Simulation summary

Q: What does r2SCAN+rVV10 give for AgBi3 (No. 166)?
A: The formation energy from the elements is 0.13 eV/atom.

Task: estimate the r2SCAN+rVV10 result for ZnSiAsP (No. 24).
Answer: DOS effective mass of electrons mde 0.67 m0, m*_DOS,h 0.57 m0, closest approach in energy of the next band to the lowest conduction band in the vicinity of the CBM 0.29 eV, electron effective mass in the lightest direction 0.27 m0, maximum directional electron effective mass 1.04 m0 and energy separation between the CBM and the opposite-spin conduction band edge 0.00 eV

Q: What does DFT-r2SCAN give for ordered InAs0.5P0.5 (No. 115)?
A: The rigidity modulus is 31 GPa and the elastic modulus (E) is 81 GPa.

Q: What does r2SCAN+rVV10 give for BiSc3(BO3)4 (No. 155)?
A: The calculated density is 4.41 g cm⁻³, the decomposition energy (negative if stable) is 5 meV per atom and the atomization energy per atom is 6.70 eV/atom.

Task: estimate the DFT-r2SCAN result for the α-gallium germanium telluride(0001) surface.
Answer: γ_surf 0.03 J m-2

Q: What does DFT-HSE06 give for BaCa(CO3)2 (P21/m)?
A: The computed band gap is 6.72 eV.

Q: What does DFT-PBEsol give for PbCu2SiS4 (P3221)?
A: The surface energy weighted by Wulff facet area fractions is 0.38 J m-2, the Wulff area ratio A_{hkl}/A_total for the dominant form is 38 %, the flatness of the Wulff polyhedron is 1, the elongation of the equilibrium morphology is 1.05, the sphericity (Wulff construction) is 0.91 and the formation energy at a particle size of 5 nm is -0.441 eV/atom.

Q: What does r2SCAN+rVV10 give for CdAlSbTe (R3m)?
A: The compression modulus is 49 GPa.

Q: What does r2SCAN+D4 give for the NbTe3(010) surface (No. 63)?
A: The electron work function is 4.97 eV.

Task: estimate the DFT-r2SCAN result for TaV15P64 (C2).
Answer: rigidity modulus 63 GPa and elastic modulus (E) 152 GPa

Q: What does DFT-r2SCAN give for the Sc2Pt3Si2(111) surface (No. 55)?
A: The γ_surf is 1.84 J m-2.

Task: estimate the DFT-r2SCAN result for the W7Mo24Zn(111) surface (No. 225).
Answer: γ_surf 3.27 J m-2

Q: What does DFT-HSE06 give for Li6Nb2O7 (No. 15)?
A: The computed band gap is 1.22 eV.

Task: estimate the r2SCAN+rVV10 result for the (11-2) surface of Bi5Ga2O12 (C2/m).
Answer: γ_surf 0.76 J m-2

Task: estimate the r2SCAN+rVV10 result for Ir4Si5 (No. 11).
Answer: volume per atom 14.4 Å3/atom

Task: estimate the r2SCAN+rVV10 result for the KAg2NbSe4(010) surface (No. 40).
Answer: γ_surf 0.18 J m-2